At the diffusion Monte Carlo on cohesion (with LDA's fixed nodes) level, SrBi2O4 (space group C2/m) shows a DMC atomization energy per atom of 4.33 eV atom⁻¹.
According to diffusion Monte Carlo on cohesion (with LDA's fixed nodes), calcite-type indium borate (space group No. 167) has a DMC atomization energy per atom of 5.78 eV atom⁻¹.